Computed values

r2SCAN meta-GGA predicts that zinc silicate-II (temperature: 300) has a max. principal κ_L (300 K, BTE, r2SCAN) of 11.12 W/(m·K), a directionally averaged lattice thermal conductivity κ_l at 300 K for a monoisotopic composition (Peierls–Boltzmann equation, r2SCAN) of 10.82 W/(m·K), a proportion of heat-carrying phonon scattering due to four-phonon interactions in an r2SCAN BTE calculation at 300 K of 5.8 %, a phonon mean free path at 50% cumulative lattice thermal conductivity at 300 K (BTE, r2SCAN) of 82.0 nm, a κ_L along a at 300 K (BTE, r2SCAN) of 10.28 W/(m·K) and a r2SCAN lattice thermal conductivity κ_L in the b direction at 300 K from the phonon Boltzmann equation of 10.28 W/(m·K).
r2SCAN with the gap of HSE06, with independent particles predicts that MgPdO3 (R-3, No. 148) (gap: HSE06) has an absorber thickness for OD = 3 at λ = 193 nm of 46 nm, a refractive index n of the film at 193 nm of 1.48 and an Im(ñ) of the film at 193 nm of 2.37.
r2SCAN meta-GGA gives zinc-blende GaP (F-43m) a computed direct band gap of 2.36 eV. Experiment gives it a smallest direct gap of 2.78 eV (zincblende, 300 K, at zone centre).
r2SCAN's bands fitted to HSE06's (with spin-orbit coupling) predicts that ZnPo (zinc polonide) (F-43m, No. 216) has a signed HSE06+SOC energy gap of the underlying bands (negative = overlap) of 0.00 eV.